{"formula": "RbAg2Sc3Te6", "sg": "C2/m", "xc": "r2SCAN+rVV10", "average QTAIM atomic volume of Rb [Å^3]": 33.5, "average QTAIM atomic volume of Ag [Å^3]": 21.8, "average QTAIM atomic volume of Sc [Å^3]": 11.7, "average QTAIM atomic volume of Te [Å^3]": 42.9}
{"formula": "Rb2InAlSe4", "sg": "#70", "xc": "r2SCAN+rVV10", "average QTAIM atomic volume of Rb [Å^3]": 31.2, "average QTAIM atomic volume of In [Å^3]": 20.3, "average QTAIM atomic volume of Al [Å^3]": 6.2, "average QTAIM atomic volume of Se [Å^3]": 43.1}
{"formula": "Sc4Mg3Co2", "sg": "#10", "xc": "r2SCAN", "average QTAIM atomic volume of Sc [Å^3]": 15.0, "average QTAIM atomic volume of Mg [Å^3]": 21.2, "average QTAIM atomic volume of Co [Å^3]": 30.3}
{"formula": "C16H21NO2", "sg": "#4", "xc": "r2SCAN+rVV10", "average QTAIM atomic volume of C [Å^3]": 9.0, "average QTAIM atomic volume of H [Å^3]": 6.8, "average QTAIM atomic volume of O [Å^3]": 15.9, "average QTAIM atomic volume of N [Å^3]": 10.4}
{"formula": "Ba2Pt2Sn", "sg": "#15", "xc": "r2SCAN", "average QTAIM atomic volume of Ba [Å^3]": 26.4, "average QTAIM atomic volume of Pt [Å^3]": 28.1, "average QTAIM atomic volume of Sn [Å^3]": 28.6}
{"formula": "Tb3WB7", "sg": "#63", "xc": "r2SCAN", "average QTAIM atomic volume of Tb [Å^3]": 15.2, "average QTAIM atomic volume of W [Å^3]": 13.8, "average QTAIM atomic volume of B [Å^3]": 10.5}
{"formula": "V2Ru3Pt3", "sg": "#47", "xc": "r2SCAN", "average QTAIM atomic volume of V [Å^3]": 9.0, "average QTAIM atomic volume of Ru [Å^3]": 14.4, "average QTAIM atomic volume of Pt [Å^3]": 16.7}
{"formula": "CaInSn2", "sg": "#123", "xc": "r2SCAN", "average QTAIM atomic volume of Ca [Å^3]": 14.4, "average QTAIM atomic volume of In [Å^3]": 27.5, "average QTAIM atomic volume of Sn [Å^3]": 31.7}
{"formula": "Y3Mg2In4", "sg": "C2/m", "xc": "r2SCAN", "average QTAIM atomic volume of Y [Å^3]": 19.3, "average QTAIM atomic volume of Mg [Å^3]": 8.6, "average QTAIM atomic volume of In [Å^3]": 37.8}
{"formula": "MnGeBr4", "sg": "#12", "xc": "r2SCAN+U+rVV10", "average QTAIM atomic volume of Mn [Å^3]": 12.3, "average QTAIM atomic volume of Ge [Å^3]": 17.3, "average QTAIM atomic volume of Br [Å^3]": 34.6}
{"formula": "InRhI6", "sg": "C2", "xc": "r2SCAN+rVV10", "average QTAIM atomic volume of In [Å^3]": 17.6, "average QTAIM atomic volume of Rh [Å^3]": 16.4, "average QTAIM atomic volume of I [Å^3]": 42.3}
{"formula": "KCuPuBr5", "sg": "#15", "xc": "r2SCAN+U", "average QTAIM atomic volume of K [Å^3]": 23.7, "average QTAIM atomic volume of Cu [Å^3]": 16.1, "average QTAIM atomic volume of Pu [Å^3]": 21.8, "average QTAIM atomic volume of Br [Å^3]": 41.2}